Computed values

Task: estimate the DFT (r2SCAN) result for BaHP (R3m).
Answer: VB1–VB2 splitting 0.00 eV

Task: estimate the r²SCAN+rVV10 result for Na8PoSb2 (Immm).
Answer: VB1–VB2 splitting 0.13 eV

Q: What does DFT (r2SCAN) give for B2CsH8Na (R-3m)?
A: The VB1–VB2 splitting is 0.01 eV.

Task: estimate the DFT (r2SCAN) result for Ca7ZrN6 (Ibam).
Answer: VB1–VB2 splitting 0.00 eV

Q: What does r²SCAN+rVV10 give for Mg3SeTe2 (Cc)?
A: The VB1–VB2 splitting is 0.00 eV.

Q: What does DFT (r2SCAN) give for BiGaSnO5 (C2/c)?
A: The VB1–VB2 splitting is 0.47 eV.

Task: estimate the r²SCAN+rVV10 result for Ag2HoTe4Y (Cmm2).
Answer: VB1–VB2 splitting 0.15 eV

Q: What does DFT (r2SCAN) give for F5Fr3Li2 (Fmm2)?
A: The VB1–VB2 splitting is 0.00 eV.